{"formula": "monoclinic HfO2", "case": "pair made of a substitutional yttrium impurity at the hafnium site and a substitutional lanthanum impurity at the hafnium site (Y(Hf)–La(Hf)), spin-1/2 center with charge -1 and roughly C1 symmetry", "xc": "DD-PBE0 on HSE06 geometries", "remark": "this charge is never the stable one", "net spin magnetization summed over all Hf sites [electrons]": -0.01, "net spin magnetization summed over all La sites [electrons]": 0.03, "net spin magnetization summed over all O sites [electrons]": 0.99, "net spin magnetization summed over all Y sites [electrons]": -0.01}